DFT results

HSE06 + spin-orbit coupling run on Si1−xGex (x = 0.59375)/Si heterojunction, coherently strained to (001)-oriented Si0.40625Ge0.59375 finished: conduction band lineup (Si measured from Si0.40625Ge0.59375) = -0.529 eV, valence band lineup (Si0.40625Ge0.59375 measured from Si) = 0.314 eV, calculated bandgap of Si0.40625Ge0.59375 = 0.948 eV, calculated bandgap of Si = 0.732 eV